DFT results

Task: estimate the hybrid DFT (HSE06) result for RbMgAgTe2 in Cmme.
Answer: theoretical energy band gap 2.93 eV

Q: What does DFT (r2SCAN) give for YLuN2 in P-3m1 (under an applied pressure of 12 GPa)?
A: The ΔV/V_0 is -5.841 %.